First-principles data

Calculations on a complex of H in an interstitial position and Al incorporated on the Hf sublattice in HfZrO4 [No. 7] (polar orthorhombic phase, Hf and Zr in alternate (001) planes, charge +1, spin 1/2, about C1 symmetry, nucleus: Zr with 7 O at 2.04 to 2.29 Å, 2.28 Å from the atom with the most spin) with DD-PBE0 on HSE06 geometries (remark: a lower, rearranged state exists) yield a quadrupole coupling eQVzz/h of ⁹¹Zr of -35.1 MHz and a net spin on the atom (in its Voronoi cell) of -0.009 electrons. Calculations on a complex of Mg incorporated on the Zr sublattice and Cl incorporated on the O sublattice in monoclinic ZrO2 [No. 14] (charge -2, spin 1/2, on the O site with 3 Zr at a mean 2.09 Å, about C1 symmetry, nucleus: Zr with 7 O at 2.05 to 2.29 Å, 3.29 Å from the atom with the most spin) with r2SCAN on HSE06 geometries (remark: not checked against measurements) yield a quadrupole coupling eQVzz/h of ⁹¹Zr of -21.0 MHz. With PBEsol on HSE06 geometries, we obtain for a complex of P incorporated on the Si sublattice and F incorporated on the O sublattice in zircon-type ZrSiO4 (charge -1, spin 1/2, about C1 symmetry, nucleus: Zr with 1 F at 2.10 Å and 7 O at 2.17 to 2.33 Å, 3.47 Å from the atom with the most spin) (remark: not checked against measurements; this charge is never the stable one) a quadrupole coupling eQVzz/h of ⁹¹Zr of -33.1 MHz.